Computed values

Compound; System; Functional; Remark; Result
SiOCH, modeled as methylated amorphous SiO₂ with 2.8 Si-CH₃ and 1.4 OH per nm²; reaction OH* + OctSH → C8H17S* + H2O (OctSH = 1-octanethiol), surface cell area 2.90 nm², p = 10 Pa; transition-state theory on rev-vdW-DF2//r2SCAN+rVV10; "this method missed its lab check on sticking probabilities; one patch of a glass that a learned potential made; the slab may have a lower form"; "log10 of the net rate per site in s⁻¹ at 150 °C, ignoring competing reactions -12.0; log10 of the net rate per site in s⁻¹ at 250 °C, ignoring competing reactions -10.4; log10 of the net rate per site in s⁻¹ at 350 °C, ignoring competing reactions -9.3; log10 of the net rate per site in s⁻¹ at 450 °C, ignoring competing reactions -8.4"
a-Si₃N₄ surface bearing 4.3 NH₂ groups and 4.3 NH groups per nm²; "reaction N-H* + Hf(OtBu)4 → N-Hf(OtBu)3* + tBuOH (Hf(OtBu)4 = tetrakis(tert-butoxo)hafnium) at a full inhibitor layer of butanal (bound by butanal → C4H8O*; 0.9 per nm²), surface cell area 1.16 nm², p = 10 Pa"; transition-state theory on optB88-vdW//r2SCAN+rVV10; "not checked against measurements; an unconfirmed saddle; crowded by its periodic images; its edge-sharing tetrahedra may be unusually reactive; one patch of a glass that a learned potential made; the separated products may be too high; the slab has a lower form; with estimated vibrations"; "log10 of the net rate per site in s⁻¹ at 150 °C, ignoring competing reactions 2.1; log10 of the net rate per site in s⁻¹ at 250 °C, ignoring competing reactions 3.2; log10 of the net rate per site in s⁻¹ at 350 °C, ignoring competing reactions 1.9"
bare Ru(0001); "reaction Hf(NEtMe)4 → C12H31HfN4* + H* (by C-H scission; Hf(NEtMe)4 = tetrakis(ethylmethylamido)hafnium) at a full inhibitor layer of bis(dimethylamino)dimethylsilane (bound by SiMe2(NMe2)2 → SiC6H17N2* + ½ H2; 1.9 per nm²), 1.57 nm² cell, gas at 10 Pa"; transition-state theory on optB88-vdW//r2SCAN+rVV10; "not checked against measurements; assumes that the H is carried off; the inhibitors move aside, over an unknown barrier; with estimated vibrations"; "log10 of the net rate per site in s⁻¹ at 150 °C, ignoring competing reactions -9.2; log10 of the net rate per site in s⁻¹ at 250 °C, ignoring competing reactions -8.8; log10 of the net rate per site in s⁻¹ at 350 °C, ignoring competing reactions -8.5"